DFT results

monoclinic BaSrPtO3 [C2/m], Cl dopant on an O site (site 2 of 3), 1/18 substitution by DFT-r2SCAN → substitution energy 1.70 eV
LiBaBi [P63/mmc], Sb substituting for Bi, 1 in 8 by DFT-HSE06 (remark: doubtful: it includes the strain energy of another functional's geometry) → substitution energy -0.31 eV
trigonal IrCoCu2Al6 [P3m1], Au dopant on an Ir site, 1/4 substitution by DFT-r2SCAN → substitution energy 1.45 eV
tetragonal CoNi3Cu4 [P4mm], Cd dopant on a Cu site (site 2 of 3), 1/16 substitution by rVV10 (remark: doubtful: it includes the strain energy of another functional's geometry) → substitution energy 0.53 eV
Al6PAs5 [C222], Te substituting for As (site 1 of 3), 1 in 10 by PET-OMat-S (machine-learned potential) → substitution energy 0.72 eV
cubic Sc4Ir7Ge6 [Im-3m], La dopant on a Sc site, 1/8 substitution by rev-vdW-DF2 (remark: doubtful: it includes the strain energy of another functional's geometry) → substitution energy 0.90 eV
TiCu2 [P6/mmm], Zr substituting for Ti, 1 in 9 by r2SCAN+rVV10 → substitution energy 0.08 eV
hexagonal MnFe [P-6m2], Cr dopant on a Fe site, 1/18 substitution by AM05 (remark: doubtful: it includes the strain energy of another functional's geometry) → substitution energy 0.38 eV
rhombohedral Sb4Te3 [R-3m], Zr dopant on a Sb site (6-fold site), 1/16 substitution by DFT-PBEsol (remark: doubtful: it relaxed to a cell whose proportions differ from the given one's by over 8%) → substitution energy -1.28 eV
cubic Ni3Bi2Se2 [I2_13], P dopant on a Se site, 1/8 substitution by SevenNet-l3i5 (machine-learned potential) → substitution energy -0.19 eV
orthorhombic TiAl2 [Cmmm], Pt dopant on an Al site (site 1 of 3), 1/24 substitution by r2SCAN+SOC → substitution energy -1.42 eV
Mg8LaZn4 [C2/m], Li substituting for Mg (12-fold site), 1 in 16 by DFT-HSE06 (remark: doubtful: it includes the strain energy of another functional's geometry) → substitution energy -0.09 eV
monoclinic Mg2Zn3O5 [Cm], Al dopant on a Zn site (site 1 of 2), 1/9 substitution by DFT-PBEsol (remark: doubtful: it relaxed to a cell whose proportions differ from the given one's by over 8%) → substitution energy -2.56 eV
tetragonal Pt2PdZn4 [I4/mmm], Li dopant on a Zn site, 1/16 substitution by PET-MAD-S 1.6 (machine-learned potential) → substitution energy -0.25 eV
triclinic ferric arsenate [P-1], Mn dopant on a Fe site, 1/10 substitution by DFT-r2SCAN → substitution energy -0.86 eV
BaZrO3 [I4/mcm], C substituting for O (6-fold site), 1 in 24 by DFT-PBEsol → substitution energy 9.10 eV
SnGe4Si [P3m1], As substituting for Ge (next to 1 Si and 3 Sn), 1 in 16 by optB88-vdW (remark: doubtful) → substitution energy -0.06 eV
delta-Al3Ni2, Mn dopant on an Al site (6-fold site), 1/18 substitution by AM05 (remark: doubtful: it includes the strain energy of another functional's geometry) → substitution energy 1.74 eV
cubic TaMn2Si [Fm-3m], Ga dopant on a Si site, 1/8 substitution by DFT-r2SCAN → substitution energy 0.87 eV
orthorhombic SrSc2TiO6 [Pmn2_1], Y dopant on a Sr site, 1/4 substitution by r2SCAN+D3(BJ)-ATM (remark: doubtful: it includes the strain energy of another functional's geometry) → substitution energy -0.63 eV
triclinic Sc5GeTe5 [P-1], Br dopant on a Te site (site 3 of 3), 1/15 substitution by DFT-PBEsol → substitution energy -0.30 eV
tetragonal Ti2Rh [I4/mmm], Lu dopant on a Ti site, 1/18 substitution by rev-vdW-DF2 (remark: doubtful: it includes the strain energy of another functional's geometry) → substitution energy 0.89 eV
orthorhombic WCrO4 [Cmmm], Bi dopant on a W site, 1/4 substitution by BLYP (remark: not the ground state; doubtful: it includes the strain energy of another functional's geometry) → substitution energy 3.47 eV
kesterite copper zinc germanium sulfide, Ag dopant on a Cu site (site 1 of 2), 1/8 substitution by DFT-r2SCAN → substitution energy 0.61 eV
tetragonal RhCu8 [I4/mmm], Pt dopant on a Cu site (next to 10 Cu and 2 Rh), 1/24 substitution by PET-OMAD-S (machine-learned potential) → substitution energy -0.30 eV
tetragonal Ti3Pd5 [P4/mmm], Pb dopant on a Ti site (next to 10 Pd and 4 Ti), 1/12 substitution by DFT-r2SCAN → substitution energy 1.58 eV
LiZrRhSn [F-43m], Co substituting for Rh, 1 in 8 by DFT-HSE06 (remark: doubtful: it includes the strain energy of another functional's geometry) → substitution energy 2.18 eV
trigonal Zr5Te6 [P-3m1], K dopant on a Zr site (site 1 of 4), 1/15 substitution by vdW-DF-cx (remark: doubtful: it includes the strain energy of another functional's geometry) → substitution energy 2.00 eV
monoclinic LaCoC2 [Cc], Mn dopant on a Co site, 1/8 substitution by AM05 (remark: doubtful: it includes the strain energy of another functional's geometry) → substitution energy 0.84 eV
tetragonal Ru2Al3 [I4/mmm], Li dopant on a Ru site, 1/18 substitution by DFT-PBEsol → substitution energy 1.20 eV
orthorhombic Ba2CuO3 [Immm], Hf dopant on a Ba site, 1/10 substitution by DFT-PBEsol (remark: doubtful: two programs disagree under PBEsol) → substitution energy -2.07 eV
AgNCO [P21/m], Ge substituting for N, 1 in 8 by r2SCAN+D3(BJ) → substitution energy 2.51 eV